We ran HSE06 on substitutional P at a Si dangling-bond site back-bonded to three N atoms near the SiO2/Si3N4 interface (a-Si3N4 side of interface 1, d = 6.8 Å) (remark: one site in one model; shallow levels aren't counted) and found that its equilibrium trap charge state with EF at Ev of a-Si3N4 is 2 e and its stable charge state at the CBM of amorphous Si3N4 is -2 e.